Task: estimate the r2SCAN+U result for Na2AgPuI6 (R3).
Answer: shortest Ag–I distance 3.01 Å, shortest Pu–I distance 3.11 Å and shortest Na–I distance 3.15 Å

Q: What does r2SCAN give for the strontium nickel silicide SrNi$_{2}$Si (R$\bar{3}$m, rhombohedral)?
A: The shortest Ni–Si distance is 2.34 Å and the shortest Sr–Ni distance is 2.97 Å.

Task: estimate the r2SCAN result for ErRhIn intermetallic (P$\bar{6}$2m, hexagonal).
Answer: shortest Rh–In distance 2.72 Å and shortest Er–Rh distance 2.97 Å

Q: What does r2SCAN give for YAuZn intermetallic (P$\bar{6}$2m, hexagonal)?
A: The shortest Au–Zn distance is 2.70 Å and the shortest Y–Au distance is 2.98 Å.

Q: What does r2SCAN give for the cesium rubidium protactinium oxide Cs$_{2}$RbPa$_{2}$O$_{7}$ (I4/mmm, tetragonal)?
A: The shortest Pa–O distance is 2.01 Å, the shortest Rb–O distance is 3.09 Å and the shortest Cs–O distance is 3.14 Å.

Q: What does r2SCAN+U give for the cesium copper fluoride CsCu$_{2}$F$_{5}$ (P2$_{1}$/c, monoclinic)?
A: The shortest Cu–F distance is 1.86 Å and the shortest Cs–F distance is 2.94 Å.

Q: What does r2SCAN give for DyHg2 (P6/mmm)?
A: The smallest mercury–mercury separation d$_{min}$ is 2.81 Å and the shortest Dy–Hg distance is 3.30 Å.

Q: What does r2SCAN+rVV10 give for HgAtF (P-1)?
A: The shortest Hg–F distance is 2.24 Å and the shortest Hg–At distance is 2.74 Å.